DFT results

bare Cu(111) vs. AlN(0001) with every outermost Al atom capped, NH2:NH3 = 3:1, initial uptake of HfCl4 after the inhibitor acetylacetone (enol) (100 Pa; a full layer wherever it stays), 10 Pa precursor partial pressure; transition-state theory on rev-vdW-DF2//r2SCAN+rVV10 (no better than guessing on published processes) (remark: this method missed its lab check on sticking probabilities; first steps on ideal surfaces, not a film's selectivity; the limits are for a further step that takes 1 s or no time; this approach missed its lab check on selectivity; uptake on Cu(111) may be too high); lower limit of log10 of the uptake rate on Cu(111) over that on AlN (150 °C) -8.0; lower limit of log10 of the uptake rate on Cu(111) over that on AlN (250 °C) -8.6; lower limit of log10 of the uptake rate on Cu(111) over that on AlN (350 °C) -8.9; upper limit of log10 of the uptake rate on Cu(111) over that on AlN (150 °C) 0.8; upper limit of log10 of the uptake rate on Cu(111) over that on AlN (250 °C) 1.6; upper limit of log10 of the uptake rate on Cu(111) over that on AlN (350 °C) 2.1